GaN [P63mc, #186] (hexagonal wurtzite, stretched by the same strain along both axes in (11-20), thickness unconstrained) was studied in HSE06 on r2SCAN geometries (remark: past the first instability in r2SCAN; on a coarse k-mesh that may miss the band edges), where its band gap (at r2SCAN's highest stress) equals 0.38 eV.
The reaction O-H* + HfCp(NMe2)3 → O-Hf(NMe2)3* + CpH (HfCp(NMe2)3 = (cyclopentadienyl)tris(dimethylamido)hafnium) on amorphous HfO2 with 6.7 OH per nm² (1.19 nm² cell) was studied in r2SCAN+rVV10 (remark: crowded by its periodic images; one patch of a glass that a learned potential made; other bonds change too), where its H-C distance at the transition state (a bond that the reaction forms) equals 1.30 Å, its Hf-O distance at the transition state (a bond that the reaction forms) equals 1.91 Å, its O-H distance at the transition state (a bond that the reaction breaks) equals 1.34 Å and its lower bound on the transition state's imaginary frequency equals 703 cm-1.
the Σ7 (321) symmetric tilt boundary about [-111] in CsCl-type NiAl with aluminum in place of nickel (solute coverage of 1.09 nm⁻²) was studied in DFT (r2SCAN) (remark: not checked against measurements), where its segregation energy from the same sort of site in bulk NiAl (negative if bound) (most stable site) equals -0.89 eV.
Within CCSD(T)//ωB97X-D3(BJ), the gas-phase dissociative electron attachment e⁻ + SiH(NMe2) → Si(NMe2)⁻ + H (remark: not checked against measurements; a ground state's spin is unsure) is found to have a thermochemical threshold energy at 0 K of 3.08 eV.
the homogeneous gas reaction MoF5 + SiH3 → MoF4 + SiH3F (abstraction route) was studied in r2SCAN-D4//ωB97X-D3(BJ) (remark: the same calculation in ωB97M-V missed its lab check on transition metals' reaction enthalpies), where its reaction enthalpy at 298 K equals -183.7 kJ/mol.
the reaction CCH2CHC* + O* → CCHCHC* + OH* on Ru(0001) was studied in r2SCAN+rVV10//rev-vdW-DF2 (remark: the same calculation in rev-vdW-DF2 missed its lab check), where its activation barrier from the separately adsorbed reactants equals 1.75 eV.
Within DFT (r2SCAN), a Zn atom (bonded to 4 O; 2.93 Å from the defect) at an O vacancy (charge +2; the missing O was bonded to 3 Ga; nearest metals Ga at 2.3 Å, Ga at 2.6 Å, Ga at 2.8 Å, Ga at 2.8 Å and Zn at 2.9 Å) in amorphous In-Ga-Zn oxide (In:Ga:Zn = 1:3:2) (remark: not checked against measurements; a learned potential made the glass; without the cell's charged background, about 0.2 eV higher per unit of positive charge; with the core hole its sign may differ) is found to have an initial-state Zn 1s binding-energy shift (relative to its element's mean in the defect-free film) of 0.09 eV and an initial-state Zn 1s binding-energy shift (relative to the same atom without the defect) of 0.13 eV.
N(CH3)2 adsorbed on Ru/Si-terminated CsCl-type RuSi(110) was studied in rev-vdW-DF2, where its shortest bond from adsorbate N to surface Si equals 1.86 Å, its shortest bond from adsorbate N to surface Ru equals 2.34 Å, its longest C-H bond length within the adsorbate equals 1.11 Å and its longest C-N bond length within the adsorbate equals 1.48 Å.
Nb [Im-3m, #229] was studied in RPBE on rescaled r2SCAN geometries (remark: not checked against measurements), where its bulk ballistic conductance per area at 300 K (along [1-21]) equals 1.85 ×10¹⁵ S/m².
Within DFT (r2SCAN), an In atom (bonded to 6 O at 2.11 to 2.62 Å) in amorphous InGaZnO_x (In/Ga/Zn molar ratio 10/1/1) (quenched structure 3, no defects) (remark: such values missed their lab check, which had only other elements; a learned potential made the glass; the sign means little, as η is near 1) is found to have a quadrupole coupling C_Q of ¹¹⁵In of -120 MHz and a field-gradient asymmetry η of 0.97.
loss of one H atom from adsorbed CH2NH2 to the surface, forming CH2NH* and H*, on Al-terminated Al3Ta(110) was studied in rev-vdW-DF2 (remark: not checked against measurements), where its reaction energy (each species adsorbed separately) equals 0.58 eV.
Within optB88-vdW//r2SCAN+rVV10, the reaction O-[C3H9Si]* + InCp → O-In* + [C3H9Si]C5H5 (InCp = (cyclopentadienyl)indium) at a full inhibitor layer of (dimethylamino)trimethylsilane (bound by SiMe3(NMe2) + H* → SiC3H9* + C2H7N; 2.8 per nm²), less one molecule per cell, on a-SiO2 slab with 4.1 surface OH per nm² (A = 1.45 nm² per cell) (remark: not checked against measurements; one patch of a glass that a learned potential made; the slab has a lower form) is found to have a transition-state energy (relative to the separated reactants) of 1.85 eV, an activation barrier (from the adsorbed state) of 2.61 eV, a reaction energy (from the separated reactants to the adsorbed products) of 0.35 eV and a reaction energy (from the separated reactants to the separated products) of 1.38 eV.
Zr3O [R-3c, #167] (DFT-r2SCAN optimised crystal structure) was studied in LAK + Boltzmann transport with a constant mean free path (remark: the same calculation in r2SCAN missed its lab check; a component's sign depends on the scattering that is assumed; so anisotropic that a polycrystal's value can lie far from the mean), where its ordinary weak-field Hall coefficient at 295 K (negative if electron-like) (field along a) equals -6.54 ×10⁻¹⁰ m³/C, its ordinary weak-field Hall coefficient at 295 K (negative if electron-like) (field along c) equals -7.28 ×10⁻¹⁰ m³/C and its ordinary weak-field Hall coefficient at 295 K (negative if electron-like) (averaged over directions) equals -6.79 ×10⁻¹⁰ m³/C.
Within DFT (r2SCAN), an O atom (bonded to 2 In and 2 Zn at 1.96 to 2.12 Å) in amorphous In-Ga-Zn oxide (In:Ga:Zn = 4:2:3) (defect-free, quenched sample 4) (remark: such values missed their lab check; a learned potential made the glass) is found to have a quadrupole coupling C_Q of ¹⁷O of -1.61 MHz and a field-gradient asymmetry η of 0.87.
Within DFT (r2SCAN), Ru2Si [Pnma, #62] (r²SCAN geometry, b < a < c setting) is found to have a mean Fermi velocity of 3.33 ×10⁵ m/s.
Within r2SCAN+rVV10, Hf-substituted brookite TiO2 (1 Hf replacing Ti per 16 formula units) (unstressed P1 phase) (remark: not checked against measurements; the brookite cell's phonons weren't tested) is found to have a mean bond length of Ti of 1.944 Å, an effective coordination number of Ti of 5.8, a mean bond length of Hf of 2.052 Å and an effective coordination number of Hf of 5.9.
An O atom (bonded to 3 In and 1 Ga; 2.78 Å from the defect) at an O vacancy (charge +2; the missing O was bonded to 2 In and 2 Zn; nearest metals Zn at 2.2 Å, Zn at 2.4 Å, In at 2.5 Å, In at 2.7 Å and Ga at 2.9 Å) in amorphous In-Ga-Zn oxide (In:Ga:Zn = 2:1:1) was studied in DFT (r2SCAN) (remark: not checked against measurements; a learned potential made the glass; includes a lasting rearrangement of the glass; without the cell's charged background, about 0.2 eV higher per unit of positive charge; with the core hole its sign may differ), where its initial-state O 1s binding-energy shift (relative to its element's mean in the defect-free film) equals 0.22 eV and its initial-state O 1s binding-energy shift (relative to the same atom without the defect) equals 0.38 eV.
the gas-phase dissociative electron attachment e⁻ + SnMe3(NHMe) → SnMe2(NHMe) + CH3⁻ was studied in B2GP-PLYP-D3(BJ)//ωB97X-D3(BJ) (remark: not checked against measurements), where its thermochemical threshold energy at 0 K equals 2.82 eV.
A substitutional carbon impurity next to a substitutional nitrogen impurity (CSi–NSi) in Si-I (charge 0, spin 1/2, about C3v symmetry, nucleus: N with 3 Si at 1.83 Å, part of the defect, 3.56 Å from the atom with the most spin) was studied in r2SCAN on HSE06 geometries (remark: sensitive to the k-mesh; rough, as it's sensitive to the k-mesh; in a test radical the isotropic part was over 25% off the all-electron value), where its isotropic ¹⁴N hyperfine coupling a equals 5.43 MHz and its axial ¹⁴N hyperfine coupling b (A∥ = a + 2b) equals 0.14 MHz.
Within hybrid DFT (HSE06), a nickel interstitial (Ni_i) in β-MoSi2 (remark: a lower state may be missing; this method missed its lab check) is found to have an only stable charge of 0.00 e.
the F + Nb system (two neutral atoms in free space) (vs. Ecm, classical scattering on the repulsive part of V(r), lowest state found) was studied in scalar-relativistic CCSD(T) (remark: not checked against measurements), where its momentum-transfer cross section (at 100 eV) equals 2.68 Å², its momentum-transfer cross section (at 300 eV) equals 1.65 Å² and its momentum-transfer cross section (at 1000 eV) equals 0.846 Å².
AlH3Cl on Al/Rh-terminated RhAl(110) was studied in optB88-vdW//rev-vdW-DF2 (remark: the same calculation in rev-vdW-DF2 missed its lab check), where its formation energy (against Al(s), HCl(g) and H2(g)) equals -3.41 eV.
wurtzite AlN with Y on 16.7% of the cation sites ((0001) film at +3% biaxial strain, one quasi-random Al40Y8N48 cell, uniform polarization reversal through the layered hexagonal structure) was studied in DFT-PBEsol, where its spontaneous polarization (half the charge switched along c) equals 102.4 μC/cm².
the bond scission of adsorbed HN(CH3)2 that gives N(CH3)2* and H* on tungsten (110) was studied in optB88-vdW//rev-vdW-DF2 (remark: not checked against measurements), where its reaction energy (each species adsorbed separately) equals -0.68 eV.